Within hybrid DFT (HSE06), orthorhombic Rh1 S3 U1 (Pnma) is found to have a calculated energy band gap of 0.26 eV.
orthorhombic Cu1 Ho2 O5 Sr1 (Pnma) was studied in hybrid DFT (HSE06) (remark: 4f moments left out), where its maximum absolute local magnetic moment on Cu (atomic-sphere integration) equals 0.71 μ_B.